DFT results

Compound & Symmetry & Case & Theory & Result \\
\hline
NaCl & R3m & +3% biaxial strain in the (11-20) plane, other dimensions held & PBEsol+D3 & hole conductivity effective mass (directional harmonic mean) 2.391 m₀ \\
MoNi7 & P-6m2, #187 & (0001) biaxial strain, ε = -0.5% & LDA & average volume per atom 10.5 Å3/atom \\